Within r2SCAN+rVV10, the polar Pca2₁ phase of ZrO2 with 6.25 cat.% In and compensating vacancies on 1.56% of O sites ((111) film at +2% biaxial strain, one quasi-random Zr30In2O63 cell, uniform polarization reversal with the polar and spacer layers swapping roles) (remark: this method missed its lab check; real films switch at far lower fields) is found to have a homogeneous-switching coercive field from the path's steepest slope, forward of 6.0 MV/cm and an Ec (intrinsic, max. path slope, backward) of 6.3 MV/cm. Within PBEsol, the polar Pca2₁ phase of Hf0.5Zr0.5O2 with 12.5 cat.% Y and compensating vacancies on 3.12% of O sites ((111) film at 0% biaxial strain, one quasi-random Hf14Zr14Y4O62 cell, uniform polarization reversal with oxygen crossing the cation planes, through Pbcm) (remark: the same calculation in r2SCAN+rVV10 missed its lab check; real films switch at far lower fields) is found to have a homogeneous-switching coercive field from the path's steepest slope, forward of 22.7 MV/cm and an Ec (intrinsic, max. path slope, backward) of 27.4 MV/cm. wurtzite GaN co-doped with Li (4.17% of cation sites) and P (4.17% of cation sites) (stress-free, one quasi-random Ga44Li2P2N48 cell, uniform polarization reversal through the layered hexagonal structure) was studied in r2SCAN (remark: the same calculation in r2SCAN+rVV10 missed its lab check; real films switch at far lower fields), where its homogeneous-switching coercive field from the path's steepest slope, forward equals 36.8 MV/cm and its Ec (intrinsic, max. path slope, backward) equals 37.8 MV/cm. the polar Pca2₁ phase of Hf0.75Zr0.25O2 with 6.25 cat.% Sc and compensating vacancies on 1.56% of O sites (stress-free, one quasi-random Hf23Zr7Sc2O63 cell, uniform polarization reversal with the polar and spacer layers swapping roles) was studied in PBEsol (remark: the same calculation in r2SCAN+rVV10 missed its lab check; another path to the same state is lower; real films switch at far lower fields), where its homogeneous-switching coercive field from the path's steepest slope, forward equals 17.2 MV/cm and its Ec (intrinsic, max. path slope, backward) equals 15.6 MV/cm.